| formula | case | theory | remark | result |
|---|---|---|---|---|
| hydroxyl-terminated α-Al2O3(0001) (15.3 μ-OH/nm²) | band of the Al-O stretch of OH bonded to two Al (2 modes per cell) at the reacting site after the step O-H* + Si(nPr)Cl3 → O-Si(nPr)Cl2* + HCl, simulation cell of 1.4 nm² | r2SCAN+rVV10 | the product may have lower forms; less sure, as it couples to atoms that were held | contribution of the assigned motion to the band 42 % |
| gaseous SiFCl2 | name: dichlorofluorosilyl radical | binary-encounter-Bethe (BEB) theory on G0W0 levels//ωB97X-D3(BJ) | not checked against measurements | peak position of the electron-impact ionization cross section 76 eV |
| InP(110) (bare) | band of the antisymmetric Si-C stretch of CH3 bonded to Si (mixed with the rock of CH3 bonded to Si; one mode per cell) at the reacting site after the step SiMe3(NMe2) → SiMe3* + NMe2*, simulation cell of 1.5 nm² | r2SCAN+rVV10 | the product may have lower forms | harmonic wavenumber 689 cm⁻¹; harmonic wavenumber after deuteration (H → D) 549 cm⁻¹ |
| HCOO/Ru(10-15) with 1.8 EtCp nm⁻² preadsorbed | A = 1.69 nm² | r2SCAN+rVV10//rev-vdW-DF2 | the same calculation in rev-vdW-DF2 missed its lab check on clean surfaces; the clean surface's cell may differ in width | change in adsorption energy relative to the clean surface (positive = weaker binding) -0.10 eV |